Computed values

We ran HSE06 hybrid DFT on Ag3TaTe4 in P-43m, #215 and found that its calculated Eg^dir is 2.35 eV, its calculated density is 6.10 g/cm³ and its ΔE vs. competing phases is -67 meV/atom.